crystal; case; theory; remark; Si-I separation at the saddle point for the dissociating bond [angstrom]; TS imaginary mode frequency with a frozen slab (absolute value) [cm-1]; Bader charge on the adsorbate in the transition state (net) [e]; ZPE correction to Ea,fwd [eV]
the reaction SiH2I2* → SiH2I* + I* on Co/Si-terminated CoSi(100) precovered with 3.4 CH2CHCH2 per nm²; 1.17 nm² cell; rev-vdW-DF2; "the barrier may be too high, as the path starts above the reactants' lowest state; the layer rearranges into a higher form than its reference, and a lower one may exist"; 3.27; 46; -0.30; 0.00
I-elimination step SiIN(C(CH3)(NCH3))(CH3)(ad) → SiN(C(CH3)(NCH3))(CH3)(ad) + I(ad) on the Co/Si termination of CoSi2(110); -; rev-vdW-DF2; the barrier may be too low, as DFT didn't follow the whole path; 3.35; 11; -1.17; -0.02